First-principles data

crystal	space group	theory	optical reflectivity R at 450 nm [%]	optical reflectivity R at 550 nm [%]	optical reflectivity R at 633 nm [%]	optical reflectivity R at 650 nm [%]
GaCu2Sr2	Immm, No. 71	DFT-r2SCAN	54	62	63	64
In12Ir6Sr	R-3m, No. 166	DFT-r2SCAN	47	49	52	52